trigonal WMoSTe3 in P3m1 by rev-vdW-DF2 → formation energy -0.33 eV/atom
rhombohedral TiInO3 in R3c by DFT-PBE (remark: doubtful: it includes the strain energy of another functional's geometry) → formation energy -2.11 eV/atom
trigonal YAlBN3 in P-3m1 by MACE-MPA-0 (machine-learned potential) (remark: doubtful: it includes the strain energy of another functional's geometry) → formation energy 0.09 eV/atom
trigonal W2SeTe3 in P3m1 by rev-vdW-DF2 (remark: doubtful: it includes the strain energy of another functional's geometry) → formation energy -0.09 eV/atom
tetragonal La2GaScO6 in P4/mmm by MACE-MPA-0 (machine-learned potential) → formation energy -3.13 eV/atom
PdTe2 in Pa-3 by SCAN (remark: doubtful: it includes the strain energy of another functional's geometry) → formation energy -0.35 eV/atom [measured: PdTe2 (P-3m1): formation enthalpy -75.75 kJ/mol, or -0.2617 eV/atom (298.15 K, solution calorimetry)]
monoclinic TiPtSe4 in C2/m by PBE+D3(BJ) → formation energy -0.65 eV/atom
trigonal HgMg2S2Se in P3m1 by PET-OMat-S (machine-learned potential) → formation energy -0.92 eV/atom